Simulation summary

two-layer TaPd2Te2 by r2SCAN+rVV10 => interfacial normal stiffness 46.6 GPa/nm, interfacial shear stiffness 14.3 GPa/nm, spacing between the closest atomic planes of the two layers 3.30 Å
bilayer HfZrSe4 by r2SCAN+rVV10 => interfacial normal stiffness 58.8 GPa/nm, interfacial shear stiffness 17.2 GPa/nm, spacing between the closest atomic planes of the two layers 3.08 Å
two-layer La2TeI2 by r2SCAN+rVV10 (remark: this method failed a lab check: normal stiffness) => interfacial normal stiffness 28.5 GPa/nm
bilayer Ti2PTe2 by r2SCAN+rVV10 => interfacial normal stiffness 47.8 GPa/nm, interfacial shear stiffness 15.6 GPa/nm, spacing between the closest atomic planes of the two layers 3.43 Å
two-layer BiBr3 by r2SCAN+rVV10 (remark: this method failed a lab check: normal stiffness) => interfacial normal stiffness 33.6 GPa/nm
As bilayer (group 64) by r2SCAN+rVV10 (remark: this method failed a lab check: normal stiffness) => interfacial normal stiffness 88.7 GPa/nm
two-layer Ta2Se3 by r2SCAN+rVV10 => interfacial normal stiffness 63.4 GPa/nm, interfacial shear stiffness 14.6 GPa/nm, spacing between the closest atomic planes of the two layers 2.08 Å
two-layer WSSe by r2SCAN+rVV10 => interfacial normal stiffness 73.0 GPa/nm, interfacial shear stiffness 24.5 GPa/nm, spacing between the closest atomic planes of the two layers 3.20 Å
two-layer CuTe2Cl by r2SCAN+rVV10 (remark: this method failed a lab check: normal stiffness) => interfacial normal stiffness 59.8 GPa/nm
two-layer HfTe3 by r2SCAN+rVV10 => interfacial normal stiffness 54.8 GPa/nm, interfacial shear stiffness 14.3 GPa/nm, spacing between the closest atomic planes of the two layers 3.34 Å
two-layer Co(OH)2 by r2SCAN+rVV10 (remark: this method failed a lab check: normal stiffness) => interfacial normal stiffness 176 GPa/nm
two-layer NiGa2S4 by r2SCAN+rVV10 => interfacial normal stiffness 47.2 GPa/nm, interfacial shear stiffness 12.8 GPa/nm, spacing between the closest atomic planes of the two layers 3.20 Å
two-layer CoNiSe4 by r2SCAN+rVV10 => interfacial normal stiffness 127 GPa/nm, interfacial shear stiffness 21.9 GPa/nm, spacing between the closest atomic planes of the two layers 2.60 Å
two-layer NiCl2 by r2SCAN+rVV10 (remark: this method failed a lab check: normal stiffness) => interfacial normal stiffness 51.2 GPa/nm
two-layer CoNiS4 by r2SCAN+rVV10 => interfacial normal stiffness 239 GPa/nm, interfacial shear stiffness 50.5 GPa/nm, spacing between the closest atomic planes of the two layers 2.22 Å
bilayer LuHCl by r2SCAN+rVV10 (remark: this method failed a lab check: normal stiffness) => interfacial normal stiffness 47.5 GPa/nm